Simulation summary

At the r2SCAN+D3(BJ)-ATM level, Cd3ZnSeS2Te [Cm, monoclinic] shows a calculated band gap of 0.60 eV.